Simulation summary

BaReH9 (P63/mmc, hexagonal) was studied in GW (G0W0@r2SCAN), where its calculated bandgap energy equals 6.15 eV.

KLiZrS3 (P21/m, monoclinic) was studied in HSE06, where its calculated bandgap energy equals 2.40 eV.

RbKTcF6 (P-31c, trigonal) was studied in HSE06, where its calculated bandgap energy equals 4.44 eV.

Cs3K3CoF8 (C2/m, monoclinic) was studied in HSE06, where its calculated bandgap energy equals 3.88 eV.

Within r²SCAN, Hf4NbAl3 (P4/mmm, tetragonal) is found to have a calculated bandgap energy of 0.00 eV.

Within GW (G0W0@r2SCAN), CaCoP2O7 (P-1, triclinic) is found to have a calculated bandgap energy of 4.95 eV.

Within HSE06, Ba2ZrS4 (P21/m, monoclinic) is found to have a calculated bandgap energy of 3.30 eV.

(C2H10N2)Br2 (C2/m) was studied in r2SCAN+rVV10, where its calculated bandgap energy equals 5.10 eV.

K2MnUTe4 (P2/m, monoclinic) was studied in HSE06, where its calculated bandgap energy equals 1.16 eV.

YTiSn (P4/nmm, tetragonal) was studied in r²SCAN, where its calculated bandgap energy equals 0.00 eV.

Within HSE06, Cr(SeO3)F (P-1, triclinic) is found to have a calculated bandgap energy of 4.13 eV.

Pd6SiAs2 (P-62m, hexagonal) was studied in r²SCAN, where its calculated bandgap energy equals 0.00 eV.

HfNiP2 (P4/nmm, tetragonal) was studied in HSE06, where its calculated bandgap energy equals 0.00 eV.

Rb3Bi2USe6 (C2/m, monoclinic) was studied in HSE06, where its calculated bandgap energy equals 1.17 eV.

NaCeBr4 (C2/m, monoclinic) was studied in HSE06, where its calculated bandgap energy equals 4.15 eV.

Within r²SCAN, Ac5O4(TeO3)2I3 (C2/m, monoclinic) is found to have a calculated bandgap energy of 3.35 eV.